Au4Pd3 (space group Immm), (010) slab, 7.9 Å film; r²SCAN+SOC; density of states within about 0.2 eV of the Fermi level 0.604 states/eV per atom
CaSi4Sr (space group I-4m2), (100) slab, 6.5 Å film; HSE06; density of states within about 0.2 eV of the Fermi level 0.332 states/eV per atom